DFT (r2SCAN) predicts that wurtzite GaN with Ti on 18.8% of the cation sites and compensating vacancies on 6.25% of the cation sites (stress-free, one quasi-random Ga36Ti9N48 cell, single domain) (remark: not checked against measurements) has a piezoelectric stress coefficient e33 of 1.00 C m⁻², a piezoelectric stress coefficient e31 of -0.28 C m⁻², a piezoelectric stress coefficient e15 of -0.15 C m⁻² and an e31,f piezoelectric coefficient of a substrate-clamped film of -0.61 C m⁻².

r²SCAN+rVV10//rev-vdW-DF2 gives SiBrI3/TiSi(210) (Si termination, lattice parameters b < c < a) (remark: the same calculation in rev-vdW-DF2 missed its lab check; an adsorbate has partly split; some starts fell apart, so it may be short-lived) a ΔE_ads (negative for stable adsorption) of -2.20 eV and a formation energy relative to HBr(g), SiH4(g), HI(g) and H2(g) of -5.04 eV.

r²SCAN + T-matrix and Boltzmann transport predicts that an In dopant on an Al site (In_Al) in corundum (alumina) (charge state 0, defect concentration 1×10²⁰ cm⁻³, orientational average) (remark: this method missed its lab check) has a lattice thermal conductivity (T = 300 K, boundary mean free path Λ_b = 20 nm) of 11.2 W m⁻¹ K⁻¹, a lattice thermal conductivity (T = 300 K, boundary mean free path Λ_b = 100 nm) of 17.1 W m⁻¹ K⁻¹ and a lattice thermal conductivity (T = 300 K, boundary mean free path Λ_b = 1000 nm) of 24.2 W m⁻¹ K⁻¹.

PBEsol on r²SCAN+rVV10 geometries predicts that a vacuum-separated ZrO2 (001) slab containing 12 cation planes and constructed from the non-centrosymmetric orthorhombic structure (space group Pca2_1) (polar axis along c, clean surfaces, labeled by the as-cut polarization) (remark: not checked against measurements) has a parent-crystal ΔE vs. bulk monoclinic (P21/c) of 52.3 meV per cation.

CCSD(T)//ωB97X-D3(BJ) gives the gas-phase dissociative electron attachment e⁻ + AsMe2(SMe) → AsMe(SMe)⁻ + CH3 (remark: not checked against measurements) a thermodynamic threshold energy at 0 K of 1.37 eV.

DFT (r2SCAN) gives a Rh dopant on a Hf site (Rh_Hf) in monoclinic hafnium oxide (P21/c) (spin state with total moment 2 μB for defect charge +1 and 1 μB for defect charge 0) (remark: the spin is unsure; such values missed their lab check) a photoluminescence linewidth at 0 K for recombination of a conduction-band electron with the defect in charge state +1 of 0.44 eV.

r²SCAN+rVV10//rev-vdW-DF2 predicts that MoO2(acac)2 adsorbed on Mo(110) precovered with 3.4 C2H5 per nm² (1.75 nm² cell, acac: acetylacetonate) (remark: the same calculation in rev-vdW-DF2 missed its lab check on clean surfaces; an adsorbed state may be short-lived) has an E_ads − E_ads(clean surface), positive if weaker of 0.94 eV.

harmonic transition-state theory on RPBE//rev-vdW-DF2 gives the reaction Al(CH3CH(CH2)CH3)2(dmap)* → Al(CH3CH(CH2)CH3)(dmap)* + CH3CH(CH2)CH3* on Al/Ni-terminated NiAl(110) (dmap: 1-dimethylamino-2-propoxide) (remark: the reactant is unbound in this method, so this means little) a log10 k_f(200 °C) in s⁻¹ of 6.4, a log10 k_f(300 °C) in s⁻¹ of 7.4 and a log10 k_f(400 °C) in s⁻¹ of 8.2.

RPBE//rev-vdW-DF2 predicts that atomic Cl adsorbed on Ru/Si-terminated CsCl-type RuSi(110) (remark: the same calculation in rev-vdW-DF2 missed its lab check) has a ΔE_ads (negative for stable adsorption) of -2.52 eV and an E_form using HCl gas and H2 gas as references of -0.32 eV.

r²SCAN+rVV10 predicts that the reaction Ni(NH3)2* + 2 Cl* → Ni vacancy + NiCl2(NH3)2(g) at a top Ni atom (originally bonded to 5 Cl) on (10-14)-oriented NiCl2 surface (1.44 nm² surface cell) (remark: not checked against measurements; another spin state is close in energy) has a desorption energy of the volatile etch product of 2.98 eV.

LAK on r²SCAN geometries gives a Ga atom (bonded to 4 O; 3.91 Å from the defect) at an O vacancy holding one H (charge -1; as H on metal; the missing O was bonded to 2 Ga and 1 Zn; nearest metals Ga at 1.9 Å, Zn at 2.1 Å, Ga at 2.7 Å, Ga at 3.1 Å and Zn at 3.4 Å) in glassy InGaZnO4 (remark: such values missed their lab check; a learned potential made the glass; it may ionize in a larger cell; metals trap two of the electrons, and in HSE06 such forms are almost never as stable as charge +1) a ⁷¹Ga QCC (C_Q) of -11.7 MHz.

ωB97M-V/SMD//B3LYP-D4 with no outer waters predicts that the [Zn(C3H4N2)2(H2O)4]²⁺ complex in water (octahedral, singlet, ligand bound by 2 ring N, protonated at ring N ×2; ligand, in any protonation state: pyrazole) has a Wiberg bond index (WBI) for Zn–N(ligand ring) of 0.16, a lowest Wiberg index between zinc and an aqua ligand of 0.09 and a highest Wiberg bond index (WBI) between Zn and a coordinated water molecule of 0.10.

rev-vdW-DF2 gives the reaction CH3CH(CH3)NC(CH3)N* → CH3C(CH3)NC(CH3)N* + H* on Co/Si-terminated CoSi(100) (remark: this method missed its lab check) an activation barrier relative to the adsorbed reactant of 0.83 eV.

r²SCAN ΔSCF on r²SCAN+rVV10 geometries predicts that a surface Ti atom (bonded to 8 Si, and to Br of the adsorbate; 0.1 Å above the adsorbate-free surface's top heavy atom) beside reacted HBr (split into Br (on Ti) and H (on Si and Ti)) on bare (001) surface of C54-TiSi2 (θ = 0.64 nm⁻²) (remark: its lab check passed, but had no case like this; the thin slab distorts; the surface is metastable, as it has a lower form; its calibration, in a metal, may not carry over; other products may be lower) has an E_B(Ti 2p3/2) (E_F = 0, calibrated to one experimental line) of 454.23 eV.

RPBE//r²SCAN+rVV10 gives α-cristobalite SiO2(101) with 4.9 single silanols per nm², in which 2.5 OH per nm² have been replaced by F (1.63 nm² surface cell) a vacuum-level shift ΔE_vac from the unmodified surface, with the slab-interior potential as reference of 0.39 eV.

r²SCAN+rVV10 gives the antipolar Pbca polymorph of ZrO2 containing 12.5% gallium in its cation sublattice and 6.25% fluorine in its anion sublattice (σ = 0, single SQS configuration, Zr28Ga4O60F4) a Q_Bader(Ga), mean of 2.01 e, a Q_Bader(Zr), mean of 2.69 e, a Q_Bader(O), mean of -1.34 e and a Q_Bader(F), mean of -0.81 e.

HSE06 (relaxed in HSE06) predicts that a-Ga-Zn-O (Ga:Zn = 1:5) containing an Cl_i defect (where at net charge -1 it sits as a chloride ion forming 2.36 Å, 2.60 Å and 2.82 Å Cl–Zn bonds, electron chemical potential at the CBM, referred to (1/2)Cl2) (remark: a learned potential made the glass; not checked against measurements; one site in one model) has a defect formation energy, q = -1 of -0.87 eV.

ωB97M-V/SMD//B3LYP-D4 with no outer waters predicts that the aqueous conversion of [Ca(C5H7O2)(H2O)5]⁺ (pentagonal bipyramidal, singlet, ligand bound by 2 carbonyl O) to [Ca(C5H7O2)(H2O)6]⁺ (dodecahedral, singlet, ligand bound by 2 carbonyl O) (balanced by liquid water; ligand, in any protonation state: acetylacetonate) (remark: not checked against measurements) has a standard Gibbs energy change (ΔG°, 25 °C) of 12.2 kJ/mol.

a collision-limit estimate on ωB97M-V//PBE0-D3(BJ) predicts that the gas-phase reaction SnMe3I → SnMe3 + I (remark: not checked against measurements) has a common logarithm of an upper bound on the high-pressure-limit rate constant in s⁻¹ at 200 °C of -15.0, a common logarithm of an upper bound on the high-pressure-limit rate constant in s⁻¹ at 300 °C of -9.5 and a common logarithm of an upper bound on the high-pressure-limit rate constant in s⁻¹ at 400 °C of -5.6.

r²SCAN ΔSCF on r²SCAN+rVV10 geometries gives a C atom (in C6H20N3Sn, which has no bond to the surface; bonded to 3 H and N; one of 6 alike) of reacted Sn(NMe2)4 (split into C6H20N3Sn (with H2 from the slab, with no bond to the surface) and C2H7N (with H from the slab, with no bond to the surface)) on (111) surface of TiN with a full oxygen overlayer where the next nitrogen layer would lie and hydrogen on every third oxygen atom (θ = 1.08 nm⁻²) (remark: not checked against measurements; an idealized termination; other products may be lower) an initial-state contribution to the C 1s core-level shift relative to C bonded to 3 H and N in gas-phase Sn(NMe2)4, after adding the work function of the adsorbate-free surface of 0.21 eV.

r²SCAN-D4//ωB97X-D3(BJ) predicts that the gas-phase ion-pair formation e⁻ + Ta(NtBu)(NEt2) → Ta(NEt2)⁻ + NtBu⁺ (rearranged) + e⁻ (remark: not checked against measurements) has a thermodynamic threshold energy at 0 K of 11.49 eV.

r²SCAN with a full core hole gives an O atom (neighbours Ga at 1.87 Å (which has 4 O), Ga at 1.91 Å (4 O), Zn at 2.04 Å (4 O)) in amorphous oxide with a metal composition of In:Ga:Zn = 1:3:2 (defect-free, melt-quenched sample 2, broadened by 1 eV, energy scale aligned to the experimental peak of ZnO) (remark: not checked against measurements; a learned potential made the glass) an oxygen K-edge photoabsorption cross section at peak 1 of 3 of 1.51 Mb, a X-ray absorption cross-section σ at the 2nd of 3 O K-edge peaks of 0.90 Mb and an O K-edge NEXAFS cross section at the 3rd of 3 maxima of 0.41 Mb.

B3LYP-D4/C-PCM gives the aqueous cleavage of the P-O bond of [PH(O)2-OPH(O)2]²⁻ by water (3 further explicit waters, in pure water, associative path) (remark: this method missed its lab check; continuum solvation is poor at so high a charge) a free energy difference at 25 °C between the two points that fix the ωB97M-V barrier (upper minus lower) of 135.5 kJ/mol.

DFT (r2SCAN) gives vacancy-compensated Gd-doped Pca2₁ HfO2, Gd on 6.25% of cation sites and vacancies on 1.56% of O sites (unstressed, one Hf30Gd2O63 SQS, uniform polarization inversion, polar → tetragonal → reversed polar) (remark: the same calculation in r2SCAN+rVV10 missed its lab check; the tetragonal structure is distorted; real films switch at far lower fields) a homogeneous-switching coercive field from the path's steepest slope, forward of 15.4 MV/cm and an intrinsic coercive field from the maximum slope of the switching path, backward of 11.5 MV/cm.

HISS gives an N-Ga3 dangling bond near the polar GaN/Si3N4 interfaces (0.9 Å into the GaN from interface 2, the N face, (000-1), of GaN against Si3N4, total charge 0, reaction: N• + H2 → N-H + H) (remark: one path at one site in one model; the released atom ends up bonded, not free; an end point may not be fully relaxed; more than one step, with one saddle converged; not checked against measurements) an apparent reaction barrier measured from the isolated neutral dangling bond and gaseous H2 of 0.48 eV.

PBEsol ΔSCF on r²SCAN geometries predicts that a F dopant on a N site paired with a F dopant on a N site (F_N–F_N) in alpha-gallium nitride (charge 0, atom: Ga with 1 F at 1.91 Å, 2 N at 1.95 Å and 1 Ga at 2.45 Å, 1.9 Å from the defect) (remark: such values missed their lab check, which had only other elements) has a binding-energy shift of the Ga 2p photoemission peak from its position in the defect-free material of -0.22 eV.

LDA on r²SCAN+rVV10 geometries predicts that a free-standing (001) film of 6 cation layers cut from brookite (Pbca) TiO2 (indexed on a 9.2 × 5.4 × 5.1 Å cell, with 2 × (O added as a peroxide) on each face per 50 Å² cell) (remark: not checked against measurements; these methods wrongly put other TiO2 phases below rutile) has an energy with respect to bulk rutile (P42/mnm) and gas-phase O2 at 0 K of 314.7 meV per cation and a ΔE_bulk of the parent crystal vs. rutile (P42/mnm) of -31.7 meV per cation.

RPBE//r²SCAN+rVV10 predicts that the removal of one surface atom as SiBr(g) on initially bare Si0.5Ge0.5(100), with buckled dimers (p(2×2)), after adsorbing 4.9 Br per nm² (1.23 nm² cell) (remark: not checked against measurements; an upper bound; one random arrangement of the alloy) has a lowest-energy removal cost among the sites examined, any ligands taken off the surface of 3.56 eV.

hybrid DFT (HSE06) predicts that HfB12 (Fm-3m) (r2SCAN structure) has a ballistic conductance per unit area across the (001) plane of 0.509 ×10¹⁵ S/m², a ballistic conductance per unit area across the (110) plane of 0.582 ×10¹⁵ S/m² and a ballistic conductance per unit area across the (111) plane of 0.602 ×10¹⁵ S/m².

transition-state theory on r²SCAN+rVV10 gives the reaction NH2* + OctSH → C8H17S* + NH3 (OctSH = 1-octanethiol) on amorphous Si3N4 surface with 4.3 NH2 nm⁻² and 4.3 NH nm⁻² (2.33 nm² periodic slab, gas held at 10 Pa) (remark: this method missed its lab check on sticking probabilities; its edge-sharing tetrahedra may be unusually reactive; one patch of a glass that a learned potential made; the slab has a lower form) an activation energy of the reaction from the adsorbed state, from the local Arrhenius slope at 250 °C of 1.16 eV, a log10 of the attempt frequency for reaction from the adsorbed state in s⁻¹ at 250 °C of 11.8, a log10 of the first-order rate constant for reaction of the adsorbed species, in s⁻¹, at 250 °C of 0.6, a base-10 logarithm of the reverse rate coefficient in s⁻¹ at 250 °C of 1.1 and a log10 of the probability of reaction per gas-surface collision at 250 °C of -9.6.

rev-vdW-DF2 predicts that the reaction Mo(NH3)Br4* → Mo(HBr)(NH2)Br3* on Mo/N-terminated β-Mo2N(001) (remark: this method puts whole depositions too far uphill) has a reaction energy with each species adsorbed separately of 1.21 eV.

DFT (r2SCAN) gives the Σ33 (441)[1-10] symmetric tilt grain boundary in rock-salt MgO a radius of the largest sphere that contains no nucleus of 1.87 Å.